Calculated properties

According to HISS, ordered PbSnSeTe<sub>0.5</sub>S<sub>0.5</sub> (Pmm2, orthorhombic) (remark: doubtful: the cell and its end members may not have kept one structure) has an energy of mixing from PbSnSeTe and PbSnSeS in the Pmm2 structure of 19.07 meV/atom.